DFT results

| compound | theory | longest Co-P bond length within the adsorbate [Å] | longest F-P bond length within the adsorbate [Å] | Co-H bond length within the adsorbate [Å] |
|---|---|---|---|---|
| CoH(PF3)4 on Al/Co-terminated CoAl(110) | rev-vdW-DF2 | 2.08 | 1.58 | 1.51 |